Simulation summary

## wolframite InTaO4 in P2/c, +1% biaxial strain in the (001) plane, other dimensions held
LDA results
calculated minimum direct band gap: 3.542 eV

## Cd3HgS4 in R3m, +3% biaxial strain in the (11-20) plane, other dimensions held
AM05 results
calculated VBM–CBM gap: 0.54 eV

## HfWMn<sub>4</sub> in #164
vdW-DF3-opt1 results
mean atomic volume: 12.8 Å³/atom

## Ta2SnO6 in C2/c
PBEsol results
remark: doubtful
average electron effective mass: 1.52 m_e

## PdSiTe in Pca21
PET-MAD-S 1.6 (machine-learned potential) results
mean atomic volume: 20.3 Å³/atom

## SrFe<sub>2</sub>Se<sub>6</sub> in #162
mTASK results
density of states within about 0.2 eV of the Fermi energy: 0.351 states/eV per atom
spin polarisation near the Fermi level: -43.19 %
max. atomic spin moment m<sub>s</sub>: 2.856 μB

## Cd<sub>2</sub>Be<sub>3</sub>Te<sub>5</sub> in #119
revTPSS results
remark: doubtful: it includes the strain energy of another functional's geometry
formation energy: -0.30 eV atom⁻¹

## MgPb4Se5 in R-3m
HSE06 results
a: 4.253 Å
c lattice constant: 52.65 Å
theoretical density: 7.540 g/cm3
mean nearest-neighbour (NN) spacing: 2.993 Å

## K2MgCl2I2 in I4/mmm, at 2 GPa
MACE-MPA-0 (machine-learned potential) results
mean atomic volume: 30.5 Å³/atom

## CaGa<sub>4</sub>O<sub>7</sub> in #15, ε = +2.4% along [100], all other strain components zero
r²SCAN results
E<sub>strain</sub>: 3.456 meV/atom
longitudinal stress in uniaxial tension (+) or compression (−): 3.581 GPa

## SnH<sub>2</sub>F<sub>2</sub> in #15, at 2 gigapascals
r²SCAN+D3(BJ) results
remark: doubtful
mean atomic volume: 10.6 Å³/atom

## IrSF in #156
LDA results
remark: doubtful: it relaxed to a cell whose proportions differ from the given one's by over 8%
elastic modulus C<sub>44</sub>: 35.55 GPa
ν (Hill average): 0.273

## LaCu<sub>4</sub>In in #65
r²SCAN results
reflectance R at λ = 589 nm: 58.43 %
optical constant n at 589 nm: 1.666
extinction coefficient k at 589 nm: 2.987
optical constant n at 193 nm: 0.944
extinction coefficient k at 193 nm: 1.921

## V<sub>2</sub>WAl in #131
PET-OMat-S (machine-learned potential) results
formation energy: -0.12 eV atom⁻¹

## Cu<sub>2</sub>CdSiTe<sub>4</sub> in #39
PBEsol results
mean atomic volume: 27.5 Å³/atom

## KLi<sub>2</sub>Ag<sub>3</sub>O<sub>6</sub> in #12
r²SCAN results
formation energy: -0.79 eV atom⁻¹